r2SCAN on HSE06 geometries gives W in an interstitial position in wurtzite GaN in P63mc, no. 186 (charge +3, spin 1/2, about Cs symmetry, nucleus: Ga with 4 N at 1.91 to 2.02 Å, 2.91 Å from the atom with the most spin) (remark: the isotropic part lacks core polarization; in a test radical the isotropic part was over 25% off the all-electron value) a Fermi contact term for ⁶⁹Ga of 21.3 MHz and a Ga-69 dipolar hyperfine constant A_dip (A∥ = A_iso + 2A_dip) of 0.65 MHz. DD-PBE0 on HSE06 geometries gives N incorporated on the O sublattice complexed with F incorporated on the O sublattice in beta-Ga2O3 (charge +1, spin 1/2, on the O site with 3 Ga at a mean 1.91 Å and the O site with 3 Ga at a mean 1.87 Å, about C1 symmetry, nucleus: Ga with 3 O at 1.83 to 1.86 Å and 1 N at 1.89 Å, 1.89 Å from the atom with the most spin) (remark: the isotropic part lacks core polarization) a Fermi contact term for ⁶⁹Ga of -119 MHz and a Ga-69 dipolar hyperfine constant A_dip (A∥ = A_iso + 2A_dip) of 2.89 MHz.